OTeZr (#63) / r²SCAN+rVV10 / density: 6.21 g cm⁻³ / energy above the convex hull of competing phases: 35 meV/atom / E_coh: 6.17 eV/atom
K₂NiO₃ (#63) / r²SCAN+U / density: 3.47 g cm⁻³ / energy above the convex hull of competing phases: 83 meV/atom
Co₃NiO₈Zn (#2) / r²SCAN+U / density: 5.41 g cm⁻³ / energy above the convex hull of competing phases: 135 meV/atom
Hf₄I₄Sn (#72) / r²SCAN+rVV10 / density: 8.03 g cm⁻³ / E_coh: 4.38 eV/atom / density of states at the Fermi level: 0.46 per eV per atom